Simulation summary

Task: estimate the r2SCAN result for a Zn atom (bonded to 3 O; to 4 O without the defect; 2.26 Å from the defect) at an O vacancy (charge 0; the missing O was bonded to 1 Ga and 3 Zn; nearest metals Ga at 1.4 Å, Zn at 1.7 Å, Zn at 1.7 Å, Zn at 2.3 Å and Zn at 3.3 Å) in amorphous indium gallium zinc oxide with an atomic ratio of In:Ga:Zn = 1:1:2 (remark: such values missed their lab check; a learned potential made the glass).
Answer: ⁶⁷Zn quadrupolar coupling constant C_Q 44.1 MHz and asymmetry parameter of the nuclear quadrupole interaction 0.56

Task: estimate the harmonic transition-state theory on r2SCAN+rVV10//rev-vdW-DF2 result for loss of I from SiH₂I₂* giving SiH₂I* + I* on Si-terminated MnP-type RhSi(011), axes b < a < c, pre-dosed with 12.6 Si per nm² (A = 1.58 nm²) (remark: the same calculation in rev-vdW-DF2 missed its lab check on clean surfaces' barriers; the search may have missed a lower arrangement of the layer).
Answer: base-10 logarithm of the forward reaction rate constant in s⁻¹ at 200 °C 9.6, base-10 logarithm of the forward reaction rate constant in s⁻¹ at 300 °C 10.0, base-10 logarithm of the forward reaction rate constant in s⁻¹ at 400 °C 10.4, log10 of the reverse rate constant in s⁻¹ at 300 °C, per site at unit coverages -0.2 and log10 of the probability of reaction per surface impingement from the gas at 300 °C -1.3

Task: estimate the LC-ωPBE-D3(BJ)/SMD//B3LYP-D4 with no outer waters and a literature proton hydration energy result for the aqueous equilibrium C4H5O5⁻ ⇌ C4H4O5²⁻ + H⁺ (ligand, in any protonation state: L-malate) (remark: the same calculation in ωB97M-V/SMD missed its lab check; the method's mean absolute error on like measurements is 3.8 log units).
Answer: pKa (25 °C) 9.1

Q: What does r2SCAN give for three-coordinated Si bonded to one Ge, one O and one Si near the interface of HfO₂/SiO₂ on Si₀.₅Ge₀.₅(001) biaxially strained to Si (0.4 Å into the Si0.5Ge0.5 from interface 4, the lower (001) face of Si0.5Ge0.5 against SiO2, total charge 0, reaction: among the atoms of Si• + HF, a step that breaks Hf-F and forms Si-F) (remark: one path at one site in one model; the reactants have a lower arrangement; not checked against measurements)?
A: The energy of the reaction-path starting point relative to the neutral dangling bond and HF at infinite separation is -1.99 eV.

Task: estimate the r2SCAN result for AlP (F-43m) at a substitutional Si doping level of 3.8×10²⁰ cm⁻³ (Al-site dopant fraction x = 1.56%) (periodic neutral impurities, r2SCAN lattice of the undoped host, spin-orbit coupling neglected) (remark: not checked against measurements).
Answer: Fermi velocity relative to that of the undoped band, corrected for supercell zone folding 0.97, Fermi-surface spectral weight of the unfolded band 95 %, relative Si weight in the band's Fermi-surface states 3.9 % and site-projected band weight at the Fermi surface (replaced atom, before doping) 0.8 %

Task: estimate the r2SCAN result for silver substituting for tin (AgSn) in rutile SnO₂ (spin state with total moment 2 μB for defect charge -1 and 1 μB for defect charge -2) (remark: one charge would lose its carrier to a band; from an extrapolated curve; such values missed their lab check).
Answer: Franck–Condon shift dFC in charge state -2, from the geometry of charge state -1 0.78 eV and Huang–Rhys factor S for relaxation in charge state -2 from the geometry of charge state -1 14

Task: estimate the HISS result for a near-interface O vacancy with 2 N substituted for 2 O beside it, for amorphous SiO₂ on amorphous InGaZnO₄ (in the amorphous InGaZnO₄, 0.8 Å away from interface 1) (remark: one site in one model; a metastable level in HSE06; involves a charge at which two N have bonded as N2 or its anion; includes a wider rearrangement of the stack; an unsure charge correction; the same calculation in HSE06 missed its lab check).
Answer: Fermi level above the amorphous InGaZnO₄ VBM at which charge states +6 and +5 have equal formation energy 2.64 eV, Fermi level above the amorphous InGaZnO₄ VBM at which charge states +4 and +3 have equal formation energy 3.47 eV and Fermi level above the amorphous InGaZnO₄ VBM at which charge states +3 and +2 have equal formation energy 2.52 eV

Q: What does optB88-vdW//rev-vdW-DF2 give for the reaction Rh(EtCp)(cod)* → Rh(EtCp)* + cod* on Rh(211) (cod: 1,5-cyclooctadiene) (remark: the same calculation in rev-vdW-DF2 missed its lab check; the barrier may be far too high, as the path may not begin at the reactant's lowest pose; DFT didn't follow the whole path)?
A: The apparent activation energy relative to the gas-phase reactant is -2.72 eV.

Task: estimate the rev-vdW-DF2 result for Nb3 cluster adsorbed on monolayer WS₂ (lowest-energy structure found, unreacted with the surface) (remark: the same calculation in r2SCAN+rVV10 missed its lab check; a cluster changed between flat and heaped in this method).
Answer: formation energy per atom relative to the bulk metal 2.91 eV

Task: estimate the binary-encounter-Bethe (BEB) theory on G0W0 levels//ωB97X-D3(BJ) result for gaseous HCOCl (name: formyl chloride) (remark: not checked against measurements).
Answer: total electron impact ionisation cross-section at 100 eV 6.64 Å², total electron impact ionisation cross-section at 200 eV 5.42 Å², total electron impact ionisation cross-section at 500 eV 3.25 Å² and total electron impact ionisation cross-section at 1000 eV 1.98 Å²

Task: estimate the r2SCAN-D4//ωB97X-D3(BJ) result for the gas-phase abstraction Ru(CH3)Cp(CO)2 + O → Ru(CH2)Cp(CO)2 + OH (remark: the same calculation in ωB97M-V missed its lab check on transition metals' reaction enthalpies).
Answer: enthalpy of reaction at 298 K -37.9 kJ/mol

Q: What does r2SCAN with half a core hole give for an O atom (neighbours Ga at 1.89 Å (which has 4 O), In at 2.06 Å (5 O), In at 2.16 Å (6 O)) in amorphous indium gallium zinc oxide with an atomic ratio of In:Ga:Zn = 3:2:1 (sample 8, generated by quenching, no defect introduced, smeared by 1 eV, energy axis anchored to the peak position measured for ZnO) (remark: such values missed their lab check; a learned potential made the glass)?
A: The oxygen K-edge photoabsorption onset (defined by σ reaching 0.25 Mb) is 531.68 eV, the O K-edge absorption centroid position in the 528–548 eV window is 538.51 eV, the position of the 1st of 2 absorption peaks at the O K edge is 534.2 eV and the energy position of oxygen K-edge XANES peak 2 of 2 is 538.2 eV.

Q: What does PBE0-D3(BJ)//ωB97X-D3(BJ) give for the gas-phase oxygen atom transfer (OAT) reaction of Pt(PF₃)₃ with N₂O forming PtO(PF₃)₃ and N₂ (remark: the same calculation in ωB97M-V missed its lab check on transition metals' reaction enthalpies; a species has a lower, rearranged form; strong spin-orbit coupling is left out; a species is a high-lying triplet, not what would really form)?
A: The enthalpy of reaction at 298 K is 98.8 kJ/mol.

Task: estimate the r2SCAN result for substitutional nitrogen neighboring substitutional carbon (NGe–CGe) in Ge (spin state with total moment 1 μB for defect charge -2 and 0 μB for defect charge -3) (remark: it has rearranged away from the named sites; one charge is never the lowest (negative U); depends on the cell's size; one charge would lose its carrier to a band).
Answer: ΔQ (-2/-3) 1.98 amu^½ Å and peak atomic displacement for the -2/-3 charge-state pair 0.09 Å

Q: What does r2SCAN give for ZrO2 [Pca21] (polar orthorhombic structure, axes b < c < a, in tension along [010], other stresses relaxed) (remark: this method missed its lab check)?
A: The ideal strength in tension (first peak of the true stress vs. strain curve) is 37.6 GPa and the theoretical strength as a fraction of the modulus of elasticity E is 0.120.

Task: estimate the HSE06 result for antimony substituting for silicon (SbSi) in orthorhombic Si₂N₂O [Cmc2₁] (spin state with total moment 1 μB for defect charge 0 and 0 μB for defect charge -1) (remark: from an extrapolated curve; such barriers missed their lab check, and real ones can be far lower).
Answer: classical barrier for hole capture at charge state -1 (configuration-coordinate diagram) 1.24 eV

Task: estimate the r2SCAN result for the Σ5 (310)[001] symmetric tilt coincidence-site-lattice boundary in CsCl-type IrAl with Ni occupying the Ir site (substitutional at the most open Ir site, one solute per 0.85 nm²) (remark: not checked against measurements).
Answer: ΔE_seg from a substitutional site in bulk IrAl (negative = attractive) 0.35 eV

Task: estimate the r2SCAN result for an O atom (bonded to 2 In and 1 Ga; 3.32 Å from the defect) at an O vacancy with one H 2.3 Å away (charge -1; as H on metal; the missing O was bonded to 1 In, 2 Ga and 1 Zn; the metals nearest to the vacant site are Ga at 1.6 Å, In at 1.7 Å, Ga at 2.5 Å, Zn at 2.6 Å and In at 3.7 Å) in amorphous indium gallium zinc oxide with an atomic ratio of In:Ga:Zn = 1:2:1 (remark: not checked against measurements; a learned potential made the glass; metals trap two of the electrons, and in HSE06 such forms are almost never as stable as charge +1; without the cell's charged background, about 0.2 eV higher per unit of positive charge; with the core hole its sign may differ).
Answer: initial-state ΔBE(O 1s) vs. the O mean in the defect-free film -0.35 eV and initial-state chemical shift of the O 1s XPS binding energy from the same atom's defect-free value 0.02 eV

Q: What does r2SCAN give for InAlP2 (P-4m2) with Be on 12.5% of the In sites (1.4×10²¹ cm⁻³) (ordered alloy, periodic array of neutral dopants, at the undoped r2SCAN lattice, no spin-orbit coupling) (remark: not checked against measurements)?
A: The number of delocalised holes introduced per dopant is 1.

Q: What does r2SCAN+rVV10 give for the band of the O-H stretch of OH bonded to Si (one mode per cell) at the reacting site after the step Mg-O-H* + HfCl4 → Mg-O-HfCl3* + HCl (earlier: MgCp2 binds at O-H and loses Cp as CpH, then H2O replaces the grafted group's Cp with OH, releasing CpH) on hydroxylated α-cristobalite SiO₂(101) (single silanols, 4.9 OH/nm²) (simulation cell of 1.6 nm²) (remark: the product may have lower forms)?
A: The average bond length for the stretching mode is 0.960 Å and the bond-projected interatomic force constant in Cartesian coordinates is 50.4 eV/Å².

Task: estimate the HSE06 result for iron at an interstitial site (Feᵢ) in GaAs (charge +2, spin 2, about C3v symmetry, nucleus: Ga with 4 As at 2.43 to 2.52 Å and 1 Fe at 3.00 Å, 3.0 Å from the atom with the most spin, mean of 3 alike) (remark: the isotropic part lacks core polarization).
Answer: isotropic hf interaction constant a of ⁶⁹Ga 4.73 MHz and axial hyperfine coupling constant b of ⁶⁹Ga (with A∥ = a + 2b) 0.21 MHz

Task: estimate the r2SCAN result for an O atom (bonded to 2 Ga and 1 Zn at 1.83 to 2.03 Å) in Ga-Zn-O in the amorphous phase (Ga:Zn at. ratio 5:1) (no defects, quench #6) (remark: such values missed their lab check; a learned potential made the glass).
Answer: electric quadrupole coupling constant C_Q of the O-17 nucleus 3.99 MHz and asymmetry parameter of the nuclear quadrupole interaction 0.46

Q: What does optB88-vdW//rev-vdW-DF2 give for SiCl₄* dissociation into SiCl₃* and Cl* on Si-terminated Mo₃Si(110) with 11.8 preadsorbed N atoms per nm² (A = 1.35 nm²) (remark: the same calculation in rev-vdW-DF2 missed its lab check on clean surfaces' barriers; the layer has a lower arrangement that the search missed; the surface itself rearranges; counts from the reactant's rearranged layer; may include a further rebuilding of the surface; the clean surface's value is doubtful)?
A: The ΔEa,app (covered − clean), with gas-phase reference states is 0.00 eV.

Task: estimate the r2SCAN molecular dynamics result for the recoil ejection of AlO from the surface of initially clean Al(110) surface with O at a coverage of 2.2 × 10¹⁴ cm⁻² (single trajectory, E_recoil = 8.59 eV, whole-group kick of AlO (shared ligands counted) outward along the normal, 6 Al-Al + 1 Al-O + 2 O-Al anchoring bonds, Al depth 1.29 Å below the highest atom, 0.90 nm² cell at 0 K, departing fragment = kicked atoms + attached ligands − anything broken off).
Answer: kinetic energy of the leaving fragment in the normal direction, t = 8.66 fs 7.35 eV, kinetic energy of the leaving fragment in the normal direction, t = 17.92 fs 5.52 eV, kinetic energy of the leaving fragment in the normal direction, t = 29.14 fs 4.67 eV, kinetic energy of the leaving fragment in the normal direction, t = 40.02 fs 3.86 eV, kinetic energy of the leaving fragment in the normal direction, t = 53.2 fs 2.56 eV and kinetic energy of the leaving fragment in the normal direction, t = 69.17 fs 1.48 eV